DFT results

rhombohedral KZn4P3 (R-3m) / r²SCAN / band-gap shift per unit pressure: -30.8 meV/GPa / computed band-gap deformation potential dE_g/d ln V: 1.67 eV / computed V(∂E<sub>g</sub>^dir/∂V): -0.57 eV / bulk modulus: 54.2 GPa
EuCuSF (No. 129) / r²SCAN / band-gap shift per unit pressure: 37.3 meV/GPa / computed band-gap deformation potential dE_g/d ln V: -2.86 eV / computed V(∂E<sub>g</sub>^dir/∂V): -2.89 eV / log-log slope of magnetic moment versus volume: 0.02 / bulk modulus: 76.6 GPa
Sr<sub>3</sub>FeO<sub>4</sub>F (No. 140) / r2SCAN+U / band-gap shift per unit pressure: 1.0 meV/GPa / computed band-gap deformation potential dE_g/d ln V: -0.09 eV / computed V(∂E<sub>g</sub>^dir/∂V): -0.13 eV / log-log slope of magnetic moment versus volume: 0.05 / bulk modulus: 93.6 GPa
CsPbF<sub>5</sub> (No. 74) / r²SCAN / band-gap shift per unit pressure: 34.4 meV/GPa / computed band-gap deformation potential dE_g/d ln V: -0.61 eV / computed V(∂E<sub>g</sub>^dir/∂V): -0.71 eV / bulk modulus: 17.8 GPa